DFT results

formula & functional & remark & static dielectric constant \\
\hline
a-In$_{0.3}$Si$_{0.28}$Ga$_{0.22}$Zn$_{0.2}$O$_x$ & r²SCAN & a learned potential made the glass & 10.049 \\
a-Hf$_{0.31}$Ti$_{0.28}$Al$_{0.23}$Y$_{0.18}$O$_x$ & r²SCAN & a learned potential made the glass & 17.717 \\
amorphous silicon-carbon-nitrogen (63 at.% Si, 28 at.% C and 9 at.% N, mass density 2.342 g cm⁻³) & r²SCAN & a learned potential made the glass & 12.491 \\
a-Al$_{0.54}$P$_{0.23}$Si$_{0.23}$O$_x$ & r²SCAN & a learned potential made the glass & 5.229 \\
a-Se$_{0.58}$Ge$_{0.23}$Te$_{0.19}$ & r²SCAN & a learned potential made the glass & 11.420 \\
amorphous aluminum calcium oxynitride (Al$_{0.71}$Ca$_{0.29}$O$_{0.75}$N$_{0.404}$) & r²SCAN & a learned potential made the glass & 10.648 \\
a-BCH (atomic ratio B:C:H = 39:28:33, mass density 1.824 g cm⁻³) & r²SCAN & a learned potential made the glass & 9.245 \\
a-Sn$_{0.74}$Si$_{0.1}$Al$_{0.09}$W$_{0.07}$O$_x$ & r²SCAN & a learned potential made the glass & 12.566 \\